Simulation summary

With vdW-DF-cx, we obtain for monoclinic Y₆Zn₄GaSn (C2/m) a computed band gap of 0.00 eV.